Crystal  Space group  Case  Theory  Result
B2 RuV  -  initial structure: P4/mmm  r²SCAN  elastic constant C44 103.4 GPa; energy relative to the CsCl type structure 0.00 meV/atom; Poisson's ratio (Hill average) 0.356; longitudinal speed of sound in a polycrystal 6.415 km/s; transverse speed of sound in a polycrystal 3.032 km/s; elastic Debye temperature 428.0 K
Al6PAs5  #146  -  MACE-MPA-0 (machine-learned potential)  elastic constant C44 29.35 GPa; Poisson's ratio (Hill average) 0.321; Vickers hardness (empirical estimate) 5.276 GPa; longitudinal speed of sound in a polycrystal 6.241 km/s; transverse speed of sound in a polycrystal 3.203 km/s; elastic Debye temperature 375.2 K
YHfGe  P4/nmm  -  MACE-MPA-0 (machine-learned potential)  elastic constant C44 45.28 GPa; Poisson's ratio (Hill average) 0.247; longitudinal speed of sound in a polycrystal 4.210 km/s; transverse speed of sound in a polycrystal 2.440 km/s; elastic Debye temperature 284.2 K
Zr2WVC4  #166  -  MACE-MPA-0 (machine-learned potential)  elastic constant C44 210.5 GPa; Poisson's ratio (Hill average) 0.267; longitudinal speed of sound in a polycrystal 7.909 km/s; transverse speed of sound in a polycrystal 4.462 km/s; elastic Debye temperature 659.3 K
AlPdLi2  #216  -  r²SCAN  elastic constant C44 51.85 GPa; Poisson's ratio (Hill average) 0.300; longitudinal speed of sound in a polycrystal 5.153 km/s; transverse speed of sound in a polycrystal 2.752 km/s; elastic Debye temperature 379.4 K
Mn4GeC2As  #187  -  MACE-MPA-0 (machine-learned potential)  elastic constant C44 30.50 GPa; Poisson's ratio (Hill average) 0.241; longitudinal speed of sound in a polycrystal 4.310 km/s; transverse speed of sound in a polycrystal 2.517 km/s; elastic Debye temperature 370.5 K
RuCo3Ge3Si  R3  -  PET-OMat-S (machine-learned potential)  elastic constant C44 69.71 GPa; Poisson's ratio (Hill average) 0.303; longitudinal speed of sound in a polycrystal 5.466 km/s; transverse speed of sound in a polycrystal 2.906 km/s; elastic Debye temperature 414.3 K
Mg4GaSn5  P4/mmm  -  PET-OMAD-S (machine-learned potential)  elastic constant C44 11.10 GPa; Poisson's ratio (Hill average) 0.394; longitudinal speed of sound in a polycrystal 3.354 km/s; transverse speed of sound in a polycrystal 1.401 km/s; elastic Debye temperature 166.1 K
ZrHf5S3  #146  -  MACE-MPA-0 (machine-learned potential)  elastic constant C44 81.42 GPa; Poisson's ratio (Hill average) 0.289; longitudinal speed of sound in a polycrystal 4.697 km/s; transverse speed of sound in a polycrystal 2.557 km/s; elastic Debye temperature 316.8 K
Cu3K2RbSb2  #166  in the unit cell of RbK2Cu3As2  PET-MAD-S 1.6 (machine-learned potential)  elastic constant C44 22.78 GPa; Poisson's ratio (Hill average) 0.329; longitudinal speed of sound in a polycrystal 3.510 km/s; transverse speed of sound in a polycrystal 1.772 km/s; elastic Debye temperature 202.1 K
Ni4LaCaGe4  #123  -  MACE-MPA-0 (machine-learned potential)  elastic constant C44 43.07 GPa; Poisson's ratio (Hill average) 0.298; longitudinal speed of sound in a polycrystal 4.597 km/s; transverse speed of sound in a polycrystal 2.464 km/s; elastic Debye temperature 317.4 K
Mo4Ag  I4/m  -  PET-OMat-S (machine-learned potential)  elastic constant C44 71.76 GPa; Poisson's ratio (Hill average) 0.353; longitudinal speed of sound in a polycrystal 5.331 km/s; transverse speed of sound in a polycrystal 2.540 km/s; elastic Debye temperature 336.3 K
PtCu3Al3  R3m  -  SevenNet-l3i5 (machine-learned potential)  elastic constant C44 44.85 GPa; Poisson's ratio (Hill average) 0.355; longitudinal speed of sound in a polycrystal 4.890 km/s; transverse speed of sound in a polycrystal 2.317 km/s; elastic Debye temperature 323.4 K
Co4Cr3Si  #139  -  PET-OMat-S (machine-learned potential)  elastic constant C44 148.9 GPa; Poisson's ratio (Hill average) 0.270; longitudinal speed of sound in a polycrystal 6.798 km/s; transverse speed of sound in a polycrystal 3.817 km/s; elastic Debye temperature 562.3 K
Ca3Zn2Ga  P-3m1  -  MACE-MPA-0 (machine-learned potential)  elastic constant C44 21.47 GPa; Poisson's ratio (Hill average) 0.193; longitudinal speed of sound in a polycrystal 4.182 km/s; transverse speed of sound in a polycrystal 2.580 km/s; elastic Debye temperature 290.1 K
Mo4WTa5  #123  -  EAM (force field)  elastic constant C44 102.6 GPa; Poisson's ratio (Hill average) 0.322; longitudinal speed of sound in a polycrystal 4.836 km/s; transverse speed of sound in a polycrystal 2.479 km/s; elastic Debye temperature 323.2 K
Pb3Nb2TiO9  P-3m1  on the lattice of Ba3Nb2TiO9  MACE-MPA-0 (machine-learned potential)  elastic constant C44 49.77 GPa; Poisson's ratio (Hill average) 0.340; longitudinal speed of sound in a polycrystal 5.094 km/s; transverse speed of sound in a polycrystal 2.506 km/s; elastic Debye temperature 347.9 K
W2BaO6  #162  -  PET-OMAD-S (machine-learned potential)  elastic constant C44 26.73 GPa; Poisson's ratio (Hill average) 0.375; longitudinal speed of sound in a polycrystal 3.900 km/s; transverse speed of sound in a polycrystal 1.746 km/s; elastic Debye temperature 236.9 K
Hf5Si2N3  #166  -  PET-OMat-S (machine-learned potential)  elastic constant C44 130.0 GPa; Poisson's ratio (Hill average) 0.284; longitudinal speed of sound in a polycrystal 5.083 km/s; transverse speed of sound in a polycrystal 2.793 km/s; elastic Debye temperature 382.3 K
Ga2In3As2Sb3  #160  -  SevenNet-l3i5 (machine-learned potential)  elastic constant C44 14.54 GPa; Poisson's ratio (Hill average) 0.332; Vickers hardness (empirical estimate) 2.305 GPa; longitudinal speed of sound in a polycrystal 3.388 km/s; transverse speed of sound in a polycrystal 1.700 km/s; elastic Debye temperature 179.9 K
Sn2HgMgSb4  #82  -  PET-OMAD-S (machine-learned potential)  elastic constant C44 25.25 GPa; Poisson's ratio (Hill average) 0.306; longitudinal speed of sound in a polycrystal 3.445 km/s; transverse speed of sound in a polycrystal 1.820 km/s; elastic Debye temperature 186.6 K
B5AlN4As2  #146  -  MACE-MPA-0 (machine-learned potential)  elastic constant C44 44.82 GPa; Poisson's ratio (Hill average) 0.300; longitudinal speed of sound in a polycrystal 7.330 km/s; transverse speed of sound in a polycrystal 3.918 km/s; elastic Debye temperature 600.9 K
Al3PtNb2  #194  -  SevenNet-l3i5 (machine-learned potential)  elastic constant C44 56.23 GPa; Poisson's ratio (Hill average) 0.337; longitudinal speed of sound in a polycrystal 5.609 km/s; transverse speed of sound in a polycrystal 2.783 km/s; elastic Debye temperature 370.3 K
NbCo4Pt  F-43m  -  LDA  elastic constant C44 119.5 GPa; largest spin moment on one atom 0.922 μB; magnetocrystalline anisotropy (positive for an easy axis) 0.000 meV/atom; magnetocrystalline anisotropy per volume (positive for an easy axis) 0.000 MJ/m³; orbital moment of the most magnetic element 0.039 μB; Poisson's ratio (Hill average) 0.308